| Formula | Functional | Transition-state O–P bond length for the bond being broken [Å] | TS imaginary mode frequency with a frozen slab (absolute value) [cm-1] | net Bader charge of the adsorbate at the transition state [e] | ZPE correction to E_a,fwd [eV] |
|---|---|---|---|---|---|
| splitting of surface-bound PO into adsorbed oxygen and phosphorus atoms on Al/Rh-terminated RhAl(110) | rev-vdW-DF2 | 2.09 | 192 | -1.20 | -0.04 |
| splitting of surface-bound PO into adsorbed oxygen and phosphorus atoms on Co/Si-terminated CoSi(100) | rev-vdW-DF2 | 2.53 | 112 | -1.40 | -0.02 |